{"formula": "Cd₃GaIn₂P₃Se₃", "sg": "#8", "xc": "HSE06", "remark": "without LO-TO splitting", "ω_max(Γ) [cm-1]": 348}
{"formula": "Ra2AuInO4", "sg": "P4/mmm", "case": "+1.5% biaxial strain in the (110) plane, other dimensions held", "xc": "HSE06", "remark": "without LO-TO splitting", "ω_max(Γ) [cm-1]": 607}
{"formula": "BrCd₂Cl₅Li₂", "sg": "#1", "xc": "MACE-MPA-0 (machine-learned potential)", "remark": "without LO-TO splitting", "ω_max(Γ) [cm-1]": 262}
{"formula": "B2NP", "sg": "P-4m2", "case": "+3% biaxial strain in the (110) plane, other dimensions held", "xc": "PBEsol", "remark": "without LO-TO splitting", "ω_max(Γ) [cm-1]": 920}
{"formula": "Au₈CoCu", "sg": "#65", "xc": "PET-OMat-S (machine-learned potential)", "remark": "not the ground state; doubtful: it relaxed to a cell whose proportions differ from the given one's by over 8%; without LO-TO splitting", "ω_max(Γ) [cm-1]": 187}
{"formula": "TiNbRu3Ga", "sg": "Amm2", "case": "+1.5% uniaxial strain along [001]", "xc": "PBEsol", "remark": "without LO-TO splitting", "ω_max(Γ) [cm-1]": 275}
{"formula": "TaAlPt4", "sg": "F-43m", "xc": "EAM (force field)", "remark": "without LO-TO splitting", "ω_max(Γ) [cm-1]": 210}
{"formula": "AlPd₂Ta", "sg": "#123", "case": "+2% (001) biaxial strain, out-of-plane dimension fixed", "xc": "PBEsol", "remark": "without LO-TO splitting", "ω_max(Γ) [cm-1]": 273}
{"formula": "ClLaSe", "sg": "#216", "xc": "vdW-DF-C09", "remark": "without LO-TO splitting", "ω_max(Γ) [cm-1]": 185}
{"formula": "AlMgPb₂Y", "sg": "#156", "xc": "r²SCAN", "remark": "without LO-TO splitting", "ω_max(Γ) [cm-1]": 239}
{"formula": "MnNb2O6", "sg": "C2/m", "xc": "HSE06", "remark": "without LO-TO splitting", "ω_max(Γ) [cm-1]": 880}
{"formula": "Al₃AsP₂", "sg": "#119", "case": "biaxial ε∥ = +1%, (001) plane", "xc": "GFN1-xTB (tight binding)", "remark": "without LO-TO splitting", "ω_max(Γ) [cm-1]": 398}
{"formula": "GeSi₁₁", "sg": "#156", "xc": "PET-MAD-S 1.6 (machine-learned potential)", "remark": "without LO-TO splitting", "ω_max(Γ) [cm-1]": 503}
{"formula": "full-Heusler NbFe2Al", "sg": "Fm-3m", "xc": "PBEsol", "remark": "without LO-TO splitting", "ω_max(Γ) [cm-1]": 347}
{"formula": "Cd2Pb3S3Se2", "sg": "Imm2", "xc": "PBEsol", "remark": "without LO-TO splitting", "ω_max(Γ) [cm-1]": 247}
{"formula": "V3AlC2", "sg": "P63/mmc", "xc": "PET-MAD-S 1.6 (machine-learned potential)", "remark": "without LO-TO splitting", "ω_max(Γ) [cm-1]": 684}
{"formula": "AgAl₂LiS₄", "sg": "#82", "case": "using the LiAgAl₂Se₄ cell parameters", "xc": "PET-MAD-S 1.6 (machine-learned potential)", "remark": "without LO-TO splitting", "ω_max(Γ) [cm-1]": 382}
{"formula": "CaINSr", "sg": "#164", "xc": "PET-MAD-S 1.6 (machine-learned potential)", "remark": "without LO-TO splitting", "ω_max(Γ) [cm-1]": 450}
{"formula": "Mn₃Nb₂Sn", "sg": "#166", "case": "using the Nb₂Mn₃Ge cell parameters", "xc": "MACE-MPA-0 (machine-learned potential)", "remark": "without LO-TO splitting", "ω_max(Γ) [cm-1]": 421}
{"formula": "Al₂NbPt", "sg": "#123", "xc": "optB88-vdW", "remark": "without LO-TO splitting", "ω_max(Γ) [cm-1]": 326}
{"formula": "TiRhNiCu", "sg": "Pmmm", "case": "on the lattice of HfRhNiCu", "xc": "MACE-MPA-0 (machine-learned potential)", "remark": "without LO-TO splitting", "ω_max(Γ) [cm-1]": 221}
{"formula": "CdMg₂S₄Sn", "sg": "#160", "case": "using the Mg₂CdZnS₄ cell parameters", "xc": "r²SCAN", "remark": "without LO-TO splitting", "ω_max(Γ) [cm-1]": 390}
{"formula": "As₂BeIn₂P₂Sn", "sg": "#5", "case": "under 2 GPa pressure", "xc": "HISS+SOC", "remark": "without LO-TO splitting", "ω_max(Γ) [cm-1]": 562}
{"formula": "AlSc₂Tl", "sg": "#225", "xc": "r²SCAN", "remark": "without LO-TO splitting", "ω_max(Γ) [cm-1]": 239}